a single Rh adatom at a close-packed step on the V(110) surface was studied in transition-state theory on RPBE with PBEsol's prefactor (remark: the same calculation in r2SCAN+rVV10 missed its lab check on barriers; the adatom is metastable, as it's lower once it enters or rearranges the surface), where its rate constant k(25 °C) per path for hops along the step's lower edge equals 790000 s⁻¹, its rate constant k(100 °C) per path for hops along the step's lower edge equals 1.5e+07 s⁻¹, its rate constant k(250 °C) per path for hops along the step's lower edge equals 4.5e+08 s⁻¹ and its rate constant k(400 °C) per path for hops along the step's lower edge equals 3e+09 s⁻¹.
an isolated Bi atom adsorbed at the B-type ledge of Ti(0001) (triangular microfacet geometry) was studied in transition-state theory on PBEsol (remark: the same calculation in r2SCAN+rVV10 missed its lab check on barriers), where its rate constant k(25 °C) per path for hops along the step's lower edge equals 4.7e+10 s⁻¹.
a single Al adatom at a close-packed step on the W(110) surface was studied in transition-state theory on PBEsol with r2SCAN+rVV10's prefactor (remark: the same calculation in r2SCAN+rVV10 missed its lab check on barriers), where its rate constant k(25 °C) per path for hops along the step's lower edge equals 11000 s⁻¹, its rate constant k(100 °C) per path for hops along the step's lower edge equals 590000 s⁻¹, its rate constant k(250 °C) per path for hops along the step's lower edge equals 5.7e+07 s⁻¹ and its rate constant k(400 °C) per path for hops along the step's lower edge equals 7.2e+08 s⁻¹.
a single Zn adatom at a B step (with a triangular microfacet) of Zn(0001) was studied in transition-state theory on RPBE with r2SCAN+rVV10's prefactor (remark: the same calculation in r2SCAN+rVV10 missed its lab check on barriers), where its rate constant k(25 °C) per path for hops along the step's lower edge equals 1.1e+09 s⁻¹, its rate constant k(100 °C) per path for hops along the step's lower edge equals 5.2e+09 s⁻¹, its rate constant k(250 °C) per path for hops along the step's lower edge equals 3.1e+10 s⁻¹ and its rate constant k(400 °C) per path for hops along the step's lower edge equals 8.2e+10 s⁻¹.
an isolated Cr atom adsorbed at the B-type ledge of Pt(111) (triangular microfacet geometry) was studied in transition-state theory on RPBE with PBEsol's prefactor (remark: the same calculation in r2SCAN+rVV10 missed its lab check on barriers), where its rate constant k(25 °C) per path for hops along the step's lower edge equals 6.2e+06 s⁻¹, its rate constant k(100 °C) per path for hops along the step's lower edge equals 8.2e+07 s⁻¹, its rate constant k(250 °C) per path for hops along the step's lower edge equals 1.5e+09 s⁻¹ and its rate constant k(400 °C) per path for hops along the step's lower edge equals 7.8e+09 s⁻¹.
a single Al adatom at a close-packed step on the Ta(110) surface was studied in transition-state theory on r2SCAN+rVV10 with PBEsol's prefactor (remark: this method missed its lab check on barriers; the slab's magnetism may be an artefact), where its rate constant k(25 °C) per path for hops along the step's lower edge equals 860000 s⁻¹, its rate constant k(100 °C) per path for hops along the step's lower edge equals 1.9e+07 s⁻¹, its rate constant k(250 °C) per path for hops along the step's lower edge equals 6.5e+08 s⁻¹ and its rate constant k(400 °C) per path for hops along the step's lower edge equals 4.6e+09 s⁻¹.